HfTaPt4 in Pmmm; PET-OMat-S (machine-learned potential); minimum optical phonon frequency ω_min at the Γ point (imaginary modes negative): 67.74 cm⁻¹
W3Mo5 in P4mm; EAM (force field); minimum optical phonon frequency ω_min at the Γ point (imaginary modes negative): 74.04 cm⁻¹
Ru2Ni4AlGe5 in I4/mmm; HSE06; calculated VBM–CBM gap: 0.00 eV
TlNbO4 in P2/c; r²SCAN; minimum optical phonon frequency ω_min at the Γ point (imaginary modes negative): 84.13 cm⁻¹; ε∞ (isotropic average): 5.851; long-wavelength refractive index n∞ averaged over polarisation directions: 2.419
LiAg2SbS4 in I-4, +1% [110] uniaxial strain; DD-r2SCANH; calculated minimum direct energy gap: 2.298 eV
KC2N2Br in C2/m; PBEsol (remark: doubtful); me*: 1.19 m0
Au3Sn6BiSb2 in C2/m, -0.75% [001] uniaxial strain; PET-OMat-S (machine-learned potential) (remark: without LO-TO splitting); highest-frequency Γ mode without LO–TO splitting: 119 cm⁻¹
MgCd2S2Se in I-4m2, keeping the MgZn2S2Se lattice; WC; mh* (harmonic average over directions): 0.386 m0
AgAlSiSe4 in I-4, uniaxial strain ∥ [001]: +2%, transverse dimensions constant; PBEsol+D3(BJ); calculated VBM–CBM gap: 1.64 eV
CdNi2Ga in P4/mmm; r²SCAN; mass density: 9.338 g/cm^3; nearest-neighbor distance averaged over all atoms: 2.525 Å; lattice constant a: 2.866 Å; unit cell dimension c: 6.483 Å; average nearest-neighbor distance at the 14-coordinate Cd site: 2.857 Å
titanium(II) selenide in P63/mmc; r²SCAN; D(E) averaged from about 0.4 eV below to about 0.4 eV above EF: 0.670 states/eV per atom
ScTi2Zn6 in P6/mmm; PET-OMat-S (machine-learned potential); elastic modulus C44: 44.32 GPa; polycrystalline Poisson's ratio ν (Hill average): 0.254; aggregate compressional wave velocity VP: 5.150 km s⁻¹; shear sound speed (polycrystalline): 2.956 km s⁻¹; Debye temperature from elastic constants: 387.6 K
Li3Ti3Ir3Sn2Si in Imm2; r2SCAN+D3(BJ)-ATM; highest Gamma-point phonon wavenumber of the calculated cell: 473.4 cm⁻¹; E_mix (ref. LiTiIrSn and LiTiIrSi, both F-43m): 7.312 meV atom⁻¹
SbBiTeSe2 in Cm; r2SCAN+D3(BJ); volume per atom: 30.3 Å³/atom
Zr4GeSn3 in P-43m; PBEsol (remark: without LO-TO splitting); highest-frequency Γ mode without LO–TO splitting: 229 cm⁻¹
TaNb2 in Cmmm; HSE06; D(E) averaged from about 0.2 eV below to about 0.2 eV above EF: 1.115 states/eV per atom